Ruddlesden-Popper-type Sr4Ti3O10, (001) film at +3% biaxial strain, space group Aea2, the ideal Ruddlesden-Popper cell's axes a ≤ b by r2SCAN+rVV10 (remark: not checked against measurements; the Ruddlesden-Popper cell can't hold tilts that may lower it) => unit-cell dimension a 4.010 Å, lattice constant b 4.010 Å, lattice parameter c 27.508 Å, V_cell/Z 221.18 Å^3, average cation–anion–cation bond angle between linked octahedra 171.3 deg